Calculated properties

## ordered Ga₀.₂₅Al₀.₇₅P (space group P4̄3m), interstitial Au (Auᵢ), ordered alloy
r²SCAN results
remark: the spin is unsure; a lower state may be missing
unpaired-spin count for q = +1: 0.0
unpaired-spin count for q = 0: 1
unpaired-spin count for q = -1: 0.0
local magnetic moment on the Au atom in charge state 0, within its PAW sphere: 0.01 Bohr magnetons

## α-Al2O3 (space group R-3c), Sc on Al's site, charge -1, spin 1/2, about C1 symmetry, nucleus: Sc with 6 O at 2.04 to 2.19 Å, part of the defect and with the most spin
PBEsol on HSE06 geometries results
remark: not checked against measurements
e²qQ/h of ⁴⁵Sc: 3.16 MHz

## B diffusion along the coincidence interface of Rh(111) with TiN(001), surface cell ratio 16:11, misorientation 4.3°, ε1 = 2.4% and ε2 = -0.8% in TiN
RPBE results
remark: the same calculation in r2SCAN missed its lab check; an idealized interface
activation enthalpy of diffusion in the [1̄01] direction, including any defect formation enthalpy: 1.85 eV
activation enthalpy of diffusion in the [12̄1] direction, including any defect formation enthalpy: 1.85 eV
minimum activation energy over directions, referenced to bulk diffusion: -0.20 eV
ΔQ + E_seg for the direction of lowest activation energy, with ΔQ = Q_gb − Q_bulk: -1.23 eV

## wurtzite ZnO (space group P6₃mc), pair made of a N dopant on an O site and an Ag dopant on a Zn site (NO–AgZn), charge +2, spin 1, about Cs symmetry, nucleus: Zn with 3 O at 1.91 to 1.93 Å and 1 N at 2.05 Å, 2.05 Å from the atom with the most spin
HSE06 results
remark: rough, as it's sensitive to the k-mesh; the isotropic part lacks core polarization
smallest-magnitude principal value of the ⁶⁷Zn hyperfine tensor: 3.48 MHz
principal component of A(⁶⁷Zn) with the second-largest absolute value: 4.49 MHz
zinc-67 hyperfine interaction along the principal axis of strongest coupling: 14.4 MHz

## single aluminum adatom at an A-type step, with its square microfacet, on Zr(0001)
transition-state theory on PBEsol results
remark: the same calculation in r2SCAN+rVV10 missed its lab check on barriers
per-path rate constant for interlayer hopping down the step at 25 °C: 1.5e-07 s⁻¹
per-path rate constant for interlayer hopping down the step at 100 °C: 0.0013 s⁻¹
per-path rate constant for interlayer hopping down the step at 250 °C: 39 s⁻¹
per-path rate constant for interlayer hopping down the step at 400 °C: 12000 s⁻¹

## single Pb atom adsorbed on monolayer 1T-ZrS₂
PBEsol results
remark: the same calculation in r2SCAN+rVV10 missed its lab check on metal adatoms
adatom adsorption energy, E_ads = E(slab+atom) − E(slab) − E(atom): -2.968 eV

## Al in place of Mo at the CSL interface of tetragonal MoSi₂(110) with β-Si₃N₄(0001), area per solute 0.53 nm², supercell with 3:1 surface cells, rotation angle 29.9°, in-plane strains in Si₃N₄ of 3.1% and 2.8%
r²SCAN results
remark: not checked against measurements; an idealized interface, with no sites tried inside the Si3N4
segregation energy at the most stable site, relative to a substitutional site in bulk MoSi₂ (negative = favorable segregation): -3.26 eV

## Mo diffusion along the coincidence interface of Ir(111) with Si-terminated 3C-SiC(111), matched at 4:3 surface cells, rotated by 30°, SiC strained by 1.9% and 1.9%
RPBE results
remark: the same calculation in r2SCAN missed its lab check; an idealized interface
Mo–V pair migration energy along [1̄01] (Ir sites): 2.84 eV
Mo–V pair migration energy along [12̄1] (Ir sites): 2.84 eV

## zinc-blende GaAs (space group F-43m), Ga on As's site next to Te on As's site, charge 0, spin 1/2, about Cs symmetry, nucleus: Te with 4 Ga at 2.67 to 2.77 Å, part of the defect, 3.94 Å from the atom with the most spin
PBEsol on HSE06 geometries results
remark: the isotropic part lacks core polarization; in a test radical the isotropic part was over 25% off the all-electron value
Fermi contact hyperfine coupling of ¹²⁵Te: -142 MHz
anisotropic ¹²⁵Te hyperfine constant b (A∥ = a + 2b): -57.2 MHz

## a-Ga-Zn-O (cation ratio Ga:Zn = 2:1), O atom (bonded to 3 Ga; 2.70 Å from the defect) at an O vacancy holding two H (charge +2; as one H on metal and a hydroxyl; the missing O was bonded to 2 Ga and 1 Zn; nearest metals Zn at 1.7 Å, Ga at 1.8 Å, Ga at 3.1 Å, Ga at 3.3 Å and Ga at 3.3 Å)
HSE06 on r2SCAN geometries results
remark: such values missed their lab check; a learned potential made the glass; includes a lasting rearrangement of the glass
nuclear quadrupole coupling constant C_Q of ¹⁷O: 6.54 MHz

## a-InGaZnO₄ (cooling rate 3 K/ps), O atom (bonded to 2 In and 1 Ga at 1.81 to 2.20 Å), pristine structure from quench run 6
r²SCAN results
remark: such values missed their lab check; a learned potential made the glass
nuclear quadrupole coupling constant C_Q of ¹⁷O: 5.47 MHz
EFG asymmetry parameter η: 0.15

## Ti(NH₂)Cl₃ + NH₃ → Ti(NH₂)₂Cl₂ + HCl (gas-phase protonolysis)
ωB97X-D3(BJ) results
internuclear separation of the reacting Ti–Cl bond in the first reactant: 2.18 Å
Ti-Cl Mayer BO (reacting bond, reactant 1): 1.13
q_Hirshfeld(Ti) in the first reactant: 0.47 e
length of the hydrogen–nitrogen bond that reacts in the second reactant: 1.01 Å
Mayer bond order in reactant 2 of the H–N bond involved in the reaction: 1.00

## zincblende Si₀.₅Ge₀.₅, interstitial Co (Coᵢ), an ordered alloy, charge 0, spin 3/2, about Td symmetry, nucleus: Ge with 4 Si at 2.40 to 2.43 Å and 1 Co at 2.80 Å, 2.8 Å from the atom with the most spin, mean of 6 alike
DD-PBE0 on HSE06 geometries results
net unpaired spin inside the atomic Voronoi polyhedron: 0.007 electrons

## ZrO₂/SiO₂/Si(001), Zr atom (bonded to 6 O at 2.01 to 2.15 Å; bonded to the added O; 3.7 Å into the amorphous ZrO2 from the SiO2/ZrO2 interface nearest the channel's lower face) at interstitial O (charge -2; 3.2 Å into the amorphous ZrO2 from the SiO2/ZrO2 interface nearest the channel's lower face) in a stack
r2SCAN ΔSCF on HSE06 geometries results
remark: atoms' shifts narrowly missed their lab check; one small model of the interface; includes a wider rearrangement of the stack; a final state kept from drawing electrons into an empty level
zirconium 3d binding energy minus its average over the interior of the amorphous ZrO₂ lacking the defect: -0.37 eV

## MoH2Cp2 adsorbed on Mo(111)
RPBE//rev-vdW-DF2 results
remark: the same calculation in rev-vdW-DF2 missed its lab check on binding energies; an adsorbate's ring lies on the surface, and has nearly left its metal; some starts fell apart, so it may be short-lived
adsorption free energy in the harmonic approximation at 200 °C and 10 Pa: -1.58 eV
adsorption free energy in the harmonic approximation at 300 °C and 10 Pa: -1.30 eV
adsorption free energy in the harmonic approximation at 400 °C and 10 Pa: -1.02 eV

## a regular Si-Si bond with added S near the interface of SiO2 on Si(001), 0.2 Å into the amorphous SiO2 from interface 2
HISS results
remark: one site in one model; includes a wider rearrangement of the stack; not checked against measurements
passivation reaction energy (negative if exothermic) exchanging atoms with orthorhombic S8 (Fermi level at mid-gap of Si): 0.48 eV
ΔE_pass for H₂S → H₂ passivation (exothermic < 0), E_F at midgap of Si: 0.98 eV

## zircon (ZrSiO₄), pair made of a N dopant on an O site and a F dopant on an O site (NO–FO), charge -1, spin 1/2, about Cs symmetry, nucleus: O with 1 Si at 1.61 Å and 2 Zr at 2.19 to 2.21 Å, 2.21 Å from the atom with the most spin, mean of 2 alike
PBEsol on HSE06 geometries results
remark: this charge is never the stable one; the sign means little, as η is near 1
¹⁷O C_Q: -2.43 MHz

## the transition state of the gas-phase protolysis Ti(CH3O)2I2 + CH3OH → Ti(CH3O)3I + HI, singlet path
ωB97X-D3(BJ) results
bond-forming H···I distance: 1.80 Å
MBO(H···I) for the bond being formed: 0.69

## amorphous-phase Ga₂O₃, O atom (bonded to 3 Ga; 2.53 Å from the defect) at an O vacancy with one H 2.5 Å away (charge -1; as H on metal; the missing O was bonded to 3 Ga; the metals nearest to the vacant site are Ga at 1.1 Å, Ga at 1.6 Å, Ga at 2.5 Å, Ga at 3.1 Å and Ga at 3.4 Å)
r²SCAN results
remark: such values missed their lab check; a learned potential made the glass; metals trap two of the electrons
nuclear quadrupole coupling constant C_Q of ¹⁷O: 5.45 MHz
EFG asymmetry parameter η: 0.78

## *N₂H₄ → *NH₂NH + *H on CO*-precovered Ir(111), 7.8 CO* nm⁻², supercell area of 1.03 nm²
optB88-vdW//rev-vdW-DF2 results
remark: the same calculation in rev-vdW-DF2 missed its lab check on clean surfaces' barriers; the layer rearranges into a higher form than its reference, and a lower one may exist; any barrier to entering the layer is left out
E_TS relative to the gas-phase reactant: -0.53 eV

## SiCl₃OC(CH₃)(CHC(CH₃)(O))* → acac* + SiCl₃* over NiSi(010), Ni/Si termination, axes b < a < c, acac: acetylacetonate
harmonic transition-state theory on rev-vdW-DF2 results
remark: this method missed its lab check on barriers; the path may rise further; only an estimate, as no saddle converged
300 °C reverse rate constant per site at unit coverages, log10(k/s⁻¹): -0.5
log10 of the reaction probability per gas-surface collision at 300 °C: 0.0

## β-ZrF₄(100) with one ZrF₄ adunit, reaction Zr* + 4 F* + DME(g) → ZrF4(DME)(g) (DME = 1,2-dimethoxyethane) at the added Zr atom (originally bonded to 6 F), 1.54 nm² supercell
RPBE//r2SCAN+rVV10 results
remark: not checked against measurements
overall reaction energy, normalised to the number of atoms removed: -0.65 eV

## (101) face of alpha-cristobalite SiO₂ carrying 4.9 hydroxyls per square nanometre as single silanols, C atom (in a molecule with no bond to the surface; bonded to 3 H and N; one of 6 alike) of intact adsorbed ZrCp(NMe2)3, at a coverage of 0.61/nm²
HSE06 ΔSCF on r2SCAN+rVV10 geometries results
remark: its lab check passed, but had no case like this; at best metastable, as a reacted form is lower
C 1s core-level binding energy (CLBE, from the surface's pre-adsorption vacuum level, aligned to one measured peak): 290.89 eV

## Si–O bond cleavage in the silicon oxynitride cluster model Si(OH)₃-OSi(NH₂)₃ by HF together with H₃O⁺ in aqueous solution, extra explicit H2O: 3, etchant: 1 mol/L, preassociated, mechanism: associative
ωB97M-V/C-PCM//B3LYP-D4 results
remark: this method missed its lab check
reactant-complex free energy at 25 °C, referenced to the free reactants: -43.9 kJ/mol
ΔG_TS1 relative to the sum of the isolated reactants (Si–F bond making, T = 25 °C): -10.7 kJ/mol
ΔG(separated reactants → intermediate adduct) at 25 °C: -53.6 kJ/mol
ΔG(TS2, Si–O cleavage + H transfer) vs. separated reactants at 25 °C: -22.4 kJ/mol
Gibbs free energy change from the separated reactants to the product complex at 25 °C: -59.3 kJ/mol

## Nb₄N₃ (space group I4/mmm), interstitial F diffusion, F on the N site with that N atom displaced, fastest direction (nearly isotropic), 1 bar F₂, dilute limit, no compound formation
RPBE + harmonic transition-state theory on rescaled r2SCAN geometries and vibrations results
remark: not checked against measurements; the lowest interstitial has a host atom off its site, which may take a high barrier to reach; beyond the dilute limit, so only a formal value
log10 P (permeability in atoms/m/s, T = 100 °C): -12.8
log10 P (permeability in atoms/m/s, T = 400 °C): 1.1
log10 P (permeability in atoms/m/s, T = 800 °C): 7.6

## wurtzite GaN (space group P6₃mc), pair made of a Ge dopant on a Ga site and a F dopant on a N site (GeGa–FN), q = +1, point group Cs
r²SCAN results
mean separation of the defect's fluorine atom from 3 neighbouring gallium atoms: 2.032 Å
net integrated spin magnetization: 0 Bohr magnetons

## zincblende AlAs, Se dopant on an As site (SeAs), minimum-energy configuration at every charge state
HSE06 results
remark: not checked against measurements
change in defect formation energy at -1.5% volumetric strain under hydrostatic deformation, charge state +1, Fermi level at the VBM: 7 meV
change in defect formation energy at +1.5% volumetric strain under hydrostatic deformation, charge state +1, Fermi level at the VBM: -6 meV
change in defect formation energy at -2% biaxial strain in the (001) plane for charge state +1, with the Fermi level at the VBM: 80 meV
change in defect formation energy at +2% biaxial strain in the (001) plane for charge state +1, with the Fermi level at the VBM: 114 meV
strain-induced shift in formation energy for charge state q = +1 with E_F at the valence band maximum, uniaxial stress along [110], ε = -1%: 63 meV
strain-induced shift in formation energy for charge state q = +1 with E_F at the valence band maximum, uniaxial stress along [110], ε = +1%: 28 meV

## aqueous cleavage of the Si-O bond of SiF-O at a corner of the prism Si6O9, on the edge between its two triangles, whose other corners bear H (a cluster model of SiO2) by HF2⁻, 3 extra explicit H2O, [etchant] = 1 M, associative pathway
ωB97M-V/SMD//B3LYP-D4 results
remark: this method missed its lab check; in ωB97M-V/SMD it lies below a neighboring minimum, so is no barrier from that side
free energy of the third activated complex (H transfer) relative to the sum of the individual reactant free energies at 25 °C: 6.6 kJ/mol

## polar orthorhombic (Pca21) ZrO2 with Ba on 3.12% of the cation sites and Mo on 3.12% of the cation sites, stress-free, one quasi-random Zr30BaMoO64 cell
r2SCAN+rVV10 results
ECN of Ba: 7.0
average first-shell bond length of Ba: 2.496 Å
ECN of Zr: 6.6
average first-shell bond length of Zr: 2.144 Å
ECN of Mo: 5.7
average first-shell bond length of Mo: 1.950 Å

## hydroxylated monoclinic HfO₂ (001) facet with 7.6 μ-OH groups per nm², surface Hf atom (bonded to 6 O, and to F of the adsorbate; 1.0 Å below the adsorbate-free surface's top heavy atom) beside reacted HF (split into F (on Hf) and H (on O)), at a coverage of 0.95/nm²
PBEsol ΔSCF on r2SCAN+rVV10 geometries results
remark: its lab check passed, but had no case like this; other products may be lower; less sure for a transition metal in a compound
XPS chemical shift of Hf 4f7/2 from the substrate component: 0.41 eV

## non-crystalline In–Ga–Zn oxide with [In]:[Ga]:[Zn] = 1:3:2, Ga atom (bonded to 4 O at 1.84 to 1.88 Å), pristine structure from quench run 8
HSE06 on r2SCAN geometries results
remark: such values missed their lab check; a learned potential made the glass
⁷¹Ga quadrupole coupling constant (C_Q): 19.1 MHz

## amorphous Si3N4 with 4.3 NH2 and 4.3 NH per nm², band of the bend of NH bonded to two Si (mixed with the antisymmetric Si-N stretch of NH bonded to two Si; the 2nd highest in wavenumber of 3 such; 3 modes per cell), 1.2 nm² cell
PBEsol results
remark: such values missed their lab check in r2SCAN+rVV10; one small patch, and a learned potential made the glass
ω_harm (intensity-weighted mean): 1064 cm^-1